{"formula": "Be2C", "sg": "Fm-3m", "case": "Cu on Be's site", "xc": "r2SCAN with HSE06 band edges", "(0/−) charge transition level above the VBM [eV]": 0.05, "(0/−) charge transition level below the CBM [eV]": 1.86}
{"formula": "YSc3Se6", "sg": "P21/m", "case": "Sc monovacancy (VSc), 2e Wyckoff site, (x, y, z) = (0.17, 0.25, 0.6)", "xc": "DFT-HSE06", "(−/3−) charge transition level above the VBM [eV]": 0.36, "(−/3−) charge transition level below the CBM [eV]": 0.81}
{"formula": "HgBeS2", "sg": "Pna21", "case": "Cl substituting for S (ClS), 4a position with (x, y, z) = (0.11, 0.16, 0.6)", "xc": "r2SCAN with HSE06 band edges", "remark": "further charges may be stable", "(+/−) charge transition level above the VBM [eV]": 2.36, "(+/−) charge transition level below the CBM [eV]": 0.22}
{"formula": "α-aluminum(III) oxide", "sg": "R-3c", "case": "H–Si complex (H_i–Si_Al)", "xc": "DFT-HSE06", "remark": "Si_Al–H_i(-2) has rearranged away from the named sites", "(−/2−) charge transition level above the VBM [eV]": 6.62, "(−/2−) charge transition level below the CBM [eV]": 1.48}
{"formula": "cubic tricopper nitride", "case": "Si substituting for N (SiN)", "xc": "r2SCAN with HSE06 band edges", "(+/0) charge transition level above the VBM [eV]": 0.85, "(+/0) charge transition level below the CBM [eV]": 0.02}
{"formula": "AlN", "sg": "F-43m", "case": "Si on Al's site", "xc": "DFT-HSE06", "(+/0) charge transition level above the VBM [eV]": 4.48, "(+/0) charge transition level below the CBM [eV]": 0.08, "lab value": "AlN (P63mc): defect level below the conduction band 250 meV (for Si, donor, activation energy), defect level below the conduction band 250 meV (for Si, donor ionization energy)"}
{"formula": "YPSe3S", "sg": "P-1", "case": "F on S's site", "xc": "DFT-HSE06", "(+/0) charge transition level above the VBM [eV]": 0.77, "(+/0) charge transition level below the CBM [eV]": 1.38, "(0/−) charge transition level above the VBM [eV]": 1.10, "(0/−) charge transition level below the CBM [eV]": 1.05}
{"formula": "In6WO12", "sg": "R-3", "case": "F substituting for O (FO), Wyckoff site 18f, x = 0.02, y = 0.18, z = 0.88", "xc": "DFT-HSE06", "remark": "further charges may be stable", "(+/0) charge transition level above the VBM [eV]": 3.70, "(+/0) charge transition level below the CBM [eV]": 0.06}
{"formula": "SrSn2Cl6·5H2O", "sg": "C2/c", "case": "O monovacancy (VO)", "xc": "DFT-HSE06", "remark": "further charges may be stable", "(2+/0) charge transition level above the VBM [eV]": 1.22, "(2+/0) charge transition level below the CBM [eV]": 3.60}
{"formula": "Na2BeB2O5", "sg": "C2/c", "case": "F on O's site, site 8f at 0.17 0.09 0.87", "xc": "DFT-HSE06", "(+/−) charge transition level above the VBM [eV]": 4.99, "(+/−) charge transition level below the CBM [eV]": 1.77}
{"formula": "4H-carborundum", "case": "Mg–F complex (MgSi–FC)", "xc": "DFT-HSE06", "(+/−) charge transition level above the VBM [eV]": 1.90, "(+/−) charge transition level below the CBM [eV]": 1.24}
{"formula": "Cd3BeTe4", "sg": "P-43m", "case": "H interstitial (H_i)", "xc": "DD-RSH-CAM", "(+/−) charge transition level above the VBM [eV]": 1.15, "(+/−) charge transition level below the CBM [eV]": 1.30}
{"formula": "BaTiO3", "sg": "C2221", "case": "Ti vacancy, site 8c at 0.02 0.33 0.85", "xc": "r2SCAN with HSE06 band edges", "remark": "further charges may be stable", "(2+/+) charge transition level above the VBM [eV]": 0.55, "(2+/+) charge transition level below the CBM [eV]": 3.05, "(+/0) charge transition level above the VBM [eV]": 0.82, "(+/0) charge transition level below the CBM [eV]": 2.78, "(0/4−) charge transition level above the VBM [eV]": 1.07, "(0/4−) charge transition level below the CBM [eV]": 2.53}
{"formula": "diantimony trisulfide", "sg": "C2/m", "case": "antisite S on the Sb sublattice (SSb), 4i site at (0.01, 0, 0.29)", "xc": "DD-RSH-CAM", "(+/−) charge transition level above the VBM [eV]": 0.68, "(+/−) charge transition level below the CBM [eV]": 1.15}
{"formula": "BaSi6ON8", "sg": "Imm2", "case": "K substituting for Ba (KBa)", "xc": "r2SCAN with HSE06 band edges", "remark": "further charges may be stable", "(0/−) charge transition level above the VBM [eV]": 1.08, "(0/−) charge transition level below the CBM [eV]": 4.54}
{"formula": "Ba3Sc4O9", "sg": "R-3m", "case": "Cl on O's site, site 18h at 0.16 0.84 0.78", "xc": "r2SCAN with HSE06 band edges", "remark": "further charges may be stable", "(+/0) charge transition level above the VBM [eV]": 4.21, "(+/0) charge transition level below the CBM [eV]": 0.75}